DFT results

DFT (PBEsol) predicts that Ac2 Br2 S1 Se1 (P-4m2, No. 115) has a C13 of 26.68 GPa, a C33 of 84.86 GPa, a C44 of 9.99 GPa, a polycrystalline Poisson's ratio ν (Hill average) of 0.353, a longitudinal acoustic velocity (polycrystalline average) of 3.314 km s⁻¹ and a shear sound speed (polycrystalline) of 1.580 km s⁻¹.
DFT (PBEsol) gives Mg2 N4 Si1 Sn1 (I-42m, No. 121) a C13 of 114.8 GPa, a C33 of 234.0 GPa, a C44 of 107.8 GPa, a polycrystalline Poisson's ratio ν (Hill average) of 0.286, a longitudinal acoustic velocity (polycrystalline average) of 7.789 km s⁻¹ and a shear sound speed (polycrystalline) of 4.265 km s⁻¹.